With r2SCAN, we obtain for Ag1 Au1 Hf1 Zn1 in F-43m an interband ε2 (0.5 eV) of 5.1, an interband ε2 (0.75 eV) of 34, an interband ε2 (1 eV) of 40, an interband ε2 (1.25 eV) of 35, an interband ε2 (1.5 eV) of 31 and an interband ε2 (2 eV) of 11.
Calculations on Ir3 La1 Sn2 in P6/mmm with r2SCAN yield an interband ε2 (0.5 eV) of 35, an interband ε2 (0.75 eV) of 43, an interband ε2 (1 eV) of 23, an interband ε2 (1.25 eV) of 21, an interband ε2 (1.5 eV) of 22 and an interband ε2 (2 eV) of 17.
Calculations on Pd1 S2 Se4 Ta2 in C2/m with r2SCAN+rVV10 yield an interband ε2 (0.5 eV) of 18, an interband ε2 (0.75 eV) of 6.9, an interband ε2 (1 eV) of 7.2, an interband ε2 (1.25 eV) of 6.3, an interband ε2 (1.5 eV) of 5.8 and an interband ε2 (2 eV) of 7.5.
Calculations on Al2 La2 Pd1 Pt3 in P3m1 with r2SCAN yield an interband ε2 (3 eV) of 12 and an interband ε2 (5 eV) of 6.3.
Calculations on 1T-NiTe2 in P-3m1 with r2SCAN+rVV10 yield an interband ε2 (0.5 eV) of 64, an interband ε2 (0.75 eV) of 47, an interband ε2 (1 eV) of 41, an interband ε2 (1.25 eV) of 37, an interband ε2 (1.5 eV) of 32 and an interband ε2 (2 eV) of 22.
Calculations on La1 Pt1 Sn3 in Cmmm with r2SCAN yield an interband ε2 (0.5 eV) of 27, an interband ε2 (0.75 eV) of 32, an interband ε2 (1 eV) of 27, an interband ε2 (1.25 eV) of 28, an interband ε2 (1.5 eV) of 24 and an interband ε2 (2 eV) of 21.
Calculations on Al1 Ca4 Sn3 in Pmm2 with r2SCAN yield an interband ε2 (3 eV) of 13 and an interband ε2 (5 eV) of 6.1.
With r2SCAN, we obtain for Ag1 Ga2 Mg1 Sc4 in R-3m an interband ε2 (3 eV) of 11 and an interband ε2 (5 eV) of 8.1.